First-principles data

the reaction MoF5* + Si* → MoF4* + SiF* on Mo(110) precovered with 10.7 Si per nm², 1.12 nm² cell | harmonic transition-state theory on optB88-vdW//rev-vdW-DF2 (remark: the same calculation in rev-vdW-DF2 missed its lab check on clean surfaces' barriers; a ligand has nearly left the adsorbed molecule; an adsorbed state may be short-lived; the surface itself rearranges; the path may rise further; only an estimate, as no saddle converged; may be too fast, as any rise to the separated fragments isn't counted) | 200 °C forward rate constant per site at unit coverages, log10(k/s⁻¹): -0.1 | 300 °C forward rate constant per site at unit coverages, log10(k/s⁻¹): 2.0 | 400 °C forward rate constant per site at unit coverages, log10(k/s⁻¹): 3.4
the reaction Ru(cymene)(tmm)* → Ru(cymene)* + tmm* on Ru(0001) precovered with 7.5 NH per nm², 1.59 nm² cell, cymene: p-cymene, tmm: trimethylenemethane | harmonic transition-state theory on rev-vdW-DF2 (remark: this method missed its lab check on clean surfaces' barriers; the layer has a lower arrangement that the search missed; the layer rearranges into a lower form than its reference; only an estimate, as no saddle converged; may be too fast, as any rise to the separated fragments isn't counted) | lg(k_fwd/s⁻¹) at 200 °C: -16.0 | lg(k_fwd/s⁻¹) at 300 °C: -11.2 | lg(k_fwd/s⁻¹) at 400 °C: -7.9 | log10 of the reactive uptake coefficient at 300 °C, excluding site blocking by the layer: -21.5
fragmentation of surface-bound AlCp(CH3CH(CH2)CH3)2 into Al(CH3CH(CH2)CH3)2 and cyclopentadienyl adsorbates on the aluminum/ruthenium-terminated (110) facet of RuAl | harmonic transition-state theory on rev-vdW-DF2 (remark: this method missed its lab check on barriers; an adsorbate's ring lies on the surface, and has nearly left its metal) | lg(k_fwd/s⁻¹) at 200 °C: 10.2 | lg(k_fwd/s⁻¹) at 300 °C: 10.9 | lg(k_fwd/s⁻¹) at 400 °C: 11.5
the reaction Co(tmeda)* → Co(CH3N(CH2)CH2CH2N(CH3)CH3)* + H* on Al/Co-terminated CoAl(110) precovered with 5.5 AlCl per nm², 0.91 nm² cell, tmeda: tetramethylethylenediamine | harmonic transition-state theory on RPBE//rev-vdW-DF2 (remark: an adsorbed state may be short-lived) | lg(k_fwd/s⁻¹) at 200 °C: -4.1 | lg(k_fwd/s⁻¹) at 300 °C: -1.3 | lg(k_fwd/s⁻¹) at 400 °C: 0.7 | lg(k_rev/s⁻¹) at 300 °C, site-normalised, unit coverages: 8.8
formation of RhCl(PF3)* and PF3* from RhCl(PF3)2* on rhodium (211) precovered with NH at an areal density of 7.9 × 10¹⁴ cm⁻², lateral cell area: 1.78 nm² | harmonic transition-state theory on r²SCAN+rVV10//rev-vdW-DF2 (remark: the same calculation in rev-vdW-DF2 missed its lab check on clean surfaces' barriers; an adsorbed state may be short-lived; it may split as it lands; the saddle has no imaginary mode on a rigid slab; the slab's lower magnetic state isn't used; may be too fast, as any rise to the separated fragments isn't counted) | lg(k_fwd/s⁻¹) at 200 °C: 13.0 | lg(k_fwd/s⁻¹) at 300 °C: 13.1 | lg(k_fwd/s⁻¹) at 400 °C: 13.1
CCCHO* → CHCC* + O* on Ir(100) | harmonic transition-state theory on rev-vdW-DF2 (remark: this method missed its lab check on barriers) | lg(k_fwd/s⁻¹) at 200 °C: 4.1 | lg(k_fwd/s⁻¹) at 300 °C: 5.6 | lg(k_fwd/s⁻¹) at 400 °C: 6.7 | lg(k_rev/s⁻¹) at 300 °C, site-normalised, unit coverages: 8.3
reaction Hf(MeCp)* → Hf(cyclo[C(CH2)CHCHCHCH])* + H* on Si-terminated HfSi(210) (axes b < c < a) | harmonic transition-state theory on r²SCAN+rVV10//rev-vdW-DF2 (remark: the same calculation in rev-vdW-DF2 missed its lab check on barriers; the barrier may be too low, as DFT didn't follow the whole path) | lg(k_fwd/s⁻¹) at 200 °C: 5.8 | lg(k_fwd/s⁻¹) at 300 °C: 6.9 | lg(k_fwd/s⁻¹) at 400 °C: 7.7 | lg(k_rev/s⁻¹) at 300 °C, site-normalised, unit coverages: 6.8
bond cleavage in adsorbed SiH3N(C(CH3)(NCH(CH3)2))(CH(CH3)2) yielding the adsorbates SiH2N(C(CH3)(NCH(CH3)2))(CH(CH3)2) and H on NiSi(111) with mixed Ni/Si termination | harmonic transition-state theory on rev-vdW-DF2 (remark: this method missed its lab check on barriers; a lower, chelated state may have been missed) | lg(k_fwd/s⁻¹) at 200 °C: 10.8 | lg(k_fwd/s⁻¹) at 300 °C: 11.1 | lg(k_fwd/s⁻¹) at 400 °C: 11.3
the reaction HfCp2(NH)Cl* + H* → HfCp2(NH)* + HCl* on Hf/N-terminated HfN(100) | harmonic transition-state theory on RPBE//rev-vdW-DF2 (remark: the barrier may be far too high, as the path may not begin at the reactant's lowest pose; the path's real top is probably higher; probably too high; only an estimate, as no saddle converged; a reactant or product has no intact minimum) | 200 °C forward rate constant per site at unit coverages, log10(k/s⁻¹): -11.4 | 300 °C forward rate constant per site at unit coverages, log10(k/s⁻¹): -6.6 | 400 °C forward rate constant per site at unit coverages, log10(k/s⁻¹): -3.3
HN(CH3)2_ad → N(CH3)2_ad + H_ad on the (010) facet of ScSi terminated by both Sc and Si (axis lengths c < a < b) | harmonic transition-state theory on r²SCAN+rVV10//rev-vdW-DF2 (remark: the same calculation in rev-vdW-DF2 missed its lab check on barriers) | lg(k_fwd/s⁻¹) at 200 °C: 4.4 | lg(k_fwd/s⁻¹) at 300 °C: 5.8 | lg(k_fwd/s⁻¹) at 400 °C: 6.8 | lg(k_rev/s⁻¹) at 300 °C, site-normalised, unit coverages: 1.2 | common logarithm of the reaction probability per molecule striking the surface from the gas at 300 °C: -0.5
reaction H2* + I* → HI* + H* on Al-terminated D023-ZrAl3(110) | harmonic transition-state theory on r²SCAN+rVV10//rev-vdW-DF2 (remark: the same calculation in rev-vdW-DF2 missed its lab check on barriers) | 200 °C forward rate constant per site at unit coverages, log10(k/s⁻¹): -6.1 | 300 °C forward rate constant per site at unit coverages, log10(k/s⁻¹): -3.3 | 400 °C forward rate constant per site at unit coverages, log10(k/s⁻¹): -1.3 | lg(k_rev/s⁻¹) at 300 °C, site-normalised, unit coverages: 11.5
SiH3CH3* dissociation into SiH2CH3* and H* on Si-terminated Mo3Si(110) with 8.9 preadsorbed Cl atoms per nm², lateral cell area: 1.35 nm² | harmonic transition-state theory on r²SCAN+rVV10//rev-vdW-DF2 (remark: the same calculation in rev-vdW-DF2 missed its lab check on clean surfaces' barriers; the layer rearranges into a higher form than its reference, and a lower one may exist; only an estimate, as no saddle converged) | lg(k_fwd/s⁻¹) at 200 °C: -0.3 | lg(k_fwd/s⁻¹) at 300 °C: 1.6 | lg(k_fwd/s⁻¹) at 400 °C: 2.9 | lg(k_rev/s⁻¹) at 300 °C, site-normalised, unit coverages: 7.8 | log10 of the reactive uptake coefficient at 300 °C, excluding site blocking by the layer: -10.8
reaction SiH4* → SiH3* + H* on Si-terminated PtSi(011) (axes b < a < c) precovered with 3.8 CH2CHCH2 per nm², lateral cell area: 1.58 nm² | harmonic transition-state theory on RPBE//rev-vdW-DF2 (remark: the barrier may be too low, as DFT didn't follow the whole path; the reactant is unbound in this method, so this means little) | lg(k_fwd/s⁻¹) at 200 °C: -0.8 | lg(k_fwd/s⁻¹) at 300 °C: 1.1 | lg(k_fwd/s⁻¹) at 400 °C: 2.5
H* + BF* → B* + HF* on Pt(111) | harmonic transition-state theory on optB88-vdW//rev-vdW-DF2 (remark: the same calculation in rev-vdW-DF2 missed its lab check on barriers; the saddle is only one stage's, and another may be higher; DFT didn't follow the whole path) | 200 °C forward rate constant per site at unit coverages, log10(k/s⁻¹): -12.4 | 300 °C forward rate constant per site at unit coverages, log10(k/s⁻¹): -8.0 | 400 °C forward rate constant per site at unit coverages, log10(k/s⁻¹): -4.9 | lg(k_rev/s⁻¹) at 300 °C, site-normalised, unit coverages: 9.7
CH3NH2(a) → CH3NH(a) + H(a) on the Si-terminated (110) face of Mo5Si3 | harmonic transition-state theory on optB88-vdW//rev-vdW-DF2 (remark: the same calculation in rev-vdW-DF2 missed its lab check on barriers) | lg(k_fwd/s⁻¹) at 200 °C: 5.2 | lg(k_fwd/s⁻¹) at 300 °C: 6.4 | lg(k_fwd/s⁻¹) at 400 °C: 7.3 | lg(k_rev/s⁻¹) at 300 °C, site-normalised, unit coverages: -1.8 | common logarithm of the reaction probability per molecule striking the surface from the gas at 300 °C: -1.3
reaction Ta(NH2)(Cp)* + H* → Ta(NH2)* + CpH* on N-terminated ε-TaN(10-11) | harmonic transition-state theory on optB88-vdW//rev-vdW-DF2 (remark: the same calculation in rev-vdW-DF2 missed its lab check on barriers; the surface itself rearranges; a much lower path may exist; the path's real top is probably higher; only an estimate, as no saddle converged) | 200 °C forward rate constant per site at unit coverages, log10(k/s⁻¹): -20.9 | 300 °C forward rate constant per site at unit coverages, log10(k/s⁻¹): -14.9 | 400 °C forward rate constant per site at unit coverages, log10(k/s⁻¹): -10.7 | lg(k_rev/s⁻¹) at 300 °C, site-normalised, unit coverages: -1.5
the reaction Al(CH3)2Cl* → Al(CH3)Cl* + CH3* on Al-terminated θ-CuAl2(001) precovered with 1.1 iPr-amd per nm², 1.83 nm² cell, iPr-amd: N,N'-diisopropylacetamidinate | harmonic transition-state theory on optB88-vdW//rev-vdW-DF2 (remark: the same calculation in rev-vdW-DF2 missed its lab check on clean surfaces' barriers; may be too fast, as any rise to the separated fragments isn't counted) | lg(k_fwd/s⁻¹) at 200 °C: 5.6 | lg(k_fwd/s⁻¹) at 300 °C: 6.6 | lg(k_fwd/s⁻¹) at 400 °C: 7.3 | log10 of the reactive uptake coefficient at 300 °C, excluding site blocking by the layer: 0.0
reaction Ti(N(CH3)2)Cl2* → Ti(N(CH3)2)Cl* + Cl* on Si/Ti-terminated Ti5Si3(0001) | harmonic transition-state theory on optB88-vdW//rev-vdW-DF2 (remark: the same calculation in rev-vdW-DF2 missed its lab check on barriers; the program warned about an electronic state) | lg(k_fwd/s⁻¹) at 200 °C: 7.9 | lg(k_fwd/s⁻¹) at 300 °C: 8.7 | lg(k_fwd/s⁻¹) at 400 °C: 9.3 | lg(k_rev/s⁻¹) at 300 °C, site-normalised, unit coverages: 5.4
the reaction SiFI2* → SiI2* + F* on Mo/Si-terminated tetragonal MoSi2(110) | harmonic transition-state theory on r²SCAN+rVV10//rev-vdW-DF2 (remark: the same calculation in rev-vdW-DF2 missed its lab check on barriers) | lg(k_fwd/s⁻¹) at 200 °C: -3.3 | lg(k_fwd/s⁻¹) at 300 °C: -0.5 | lg(k_fwd/s⁻¹) at 400 °C: 1.5 | lg(k_rev/s⁻¹) at 300 °C, site-normalised, unit coverages: 6.5
cyclo[CH2CH2CH2CH2CH2CH2CH2CH2]* → cyclo[CH2CH2CH2CH2CH2CH2CH2CH]* + H* on the Al/Cu-terminated η2-CuAl(001) surface (axes b < c < a) | harmonic transition-state theory on r²SCAN+rVV10//rev-vdW-DF2 (remark: the same calculation in rev-vdW-DF2 missed its lab check on barriers) | lg(k_fwd/s⁻¹) at 200 °C: -2.3 | lg(k_fwd/s⁻¹) at 300 °C: 0.2 | lg(k_fwd/s⁻¹) at 400 °C: 2.0 | lg(k_rev/s⁻¹) at 300 °C, site-normalised, unit coverages: 0.7 | common logarithm of the reaction probability per molecule striking the surface from the gas at 300 °C: -11.0
surface reaction SiCl4(ad) → SiCl3(ad) + Cl(ad) on the Si termination of C54-TiSi2(111) in the presence of 13.2 preadsorbed F atoms per nm², lateral cell area: 1.36 nm² | harmonic transition-state theory on r²SCAN+rVV10//rev-vdW-DF2 (remark: the same calculation in rev-vdW-DF2 missed its lab check on clean surfaces' barriers; the surface itself rearranges; the layer rearranges into a lower form than its reference; the layer has a lower arrangement that the search missed; the barrier may be too high, as the path starts above the reactants' lowest state; counts from the reactant's rearranged layer; the top may be too high, as its layer is in a higher form than the reactant's; the search may have missed a lower arrangement of the layer; may include a further rebuilding of the surface; the layer is metastable; may be too fast, as any rise to the separated fragments isn't counted) | lg(k_fwd/s⁻¹) at 200 °C: -18.4 | lg(k_fwd/s⁻¹) at 300 °C: -13.1 | lg(k_fwd/s⁻¹) at 400 °C: -9.4
NiHCl(a) → NiCl(a) + H(a) on the Al-terminated (10-11) face of Ni2Al3 | harmonic transition-state theory on r²SCAN+rVV10//rev-vdW-DF2 (remark: the same calculation in rev-vdW-DF2 missed its lab check on barriers) | lg(k_fwd/s⁻¹) at 200 °C: 8.1 | lg(k_fwd/s⁻¹) at 300 °C: 9.1 | lg(k_fwd/s⁻¹) at 400 °C: 9.8 | lg(k_rev/s⁻¹) at 300 °C, site-normalised, unit coverages: 9.1
SiH3–H bond-breaking step SiH4* → SiH3* + H* on Si-terminated NiSi2(111) with 1.7 PF3 nm⁻² preadsorbed, lateral cell area: 1.15 nm² | harmonic transition-state theory on RPBE//rev-vdW-DF2 (remark: the reactant is unbound in this method, so this means little) | lg(k_fwd/s⁻¹) at 200 °C: 2.9 | lg(k_fwd/s⁻¹) at 300 °C: 4.4 | lg(k_fwd/s⁻¹) at 400 °C: 5.4
the reaction AlI2* + NiCl2* → AlClI2* + NiCl* on Al-terminated NiAl(100) | harmonic transition-state theory on rev-vdW-DF2 (remark: this method missed its lab check on barriers; an adsorbate has partly split) | 200 °C forward rate constant per site at unit coverages, log10(k/s⁻¹): 8.1 | 300 °C forward rate constant per site at unit coverages, log10(k/s⁻¹): 8.9 | 400 °C forward rate constant per site at unit coverages, log10(k/s⁻¹): 9.4
reaction TiCpCl3* → TiCpCl2* + Cl* on Al-terminated γ-TiAl(110) precovered with 6.6 H per nm², lateral cell area: 1.37 nm² | harmonic transition-state theory on RPBE//rev-vdW-DF2 (remark: the layer rearranges into a lower form than its reference; counts from the reactant's rearranged layer; the top may be too high, as its layer is in a higher form than the reactant's; may be too fast, as any rise to the separated fragments isn't counted) | lg(k_fwd/s⁻¹) at 200 °C: 11.1 | lg(k_fwd/s⁻¹) at 300 °C: 11.3 | lg(k_fwd/s⁻¹) at 400 °C: 11.5